Task: estimate the RPBE result for Cu in place of Al at the Σ = 3 (112) symmetric tilt grain boundary (tilt axis [1-10]) in L1_2 Al3Sc (one solute atom per 1.64 nm²) (remark: not checked against measurements).
Answer: segregation energy from a substitutional site in bulk Al3Sc (negative if bound) (most stable site) 0.02 eV